DFT-r2SCAN predicts that ZrIn2CaO6 (R3, no. 146) has a largest thickness-shear coupling k² of 1.4 %, a maximum effective transverse piezoelectric stress constant of a clamped thin film of 0.60 C m⁻² and a maximum thin-film energy harvesting figure of merit of 3.0 GPa.
r2SCAN with spin–orbit coupling gives holes in MgHgZn2Se4 (I-42m) a maximum S²σ/τ at 300 K of 7.9 ×10¹⁰ W/(m K² s), a maximum S²σ/τ at 600 K of 29 ×10¹⁰ W/(m K² s) and a maximum S²σ/τ at 900 K of 53 ×10¹⁰ W/(m K² s).